Simulation summary

[DFT (r2SCAN)] TiNb4CN4 (space group C2/m): shortest center-to-vertex distance in the N coordination polyhedron = 2.132 Å, maximum first-shell bond length around nitrogen = 2.262 Å